Simulation summary

At the MACE-MPA-0 (machine-learned potential) level, Hf₃Zr₅N₈ (hafnium zirconium nitride) (P6̄m2) (P6̄m2-type order, 38% pairs of dissimilar atoms) shows a Debye temperature (elastic) of 567.0 K.
At the revPBE+D3(BJ) level, In₃PAsSb (Imm2) shows a Debye temperature (elastic) of 227.8 K.
According to SevenNet-0 (machine-learned potential), In5AlP6 (Cm) has a Debye temperature (elastic) of 294.6 K.
According to GGA-PBEsol, intermetallic CoNiAl₂ (Cmmm) has a Debye temperature (elastic) of 520.9 K.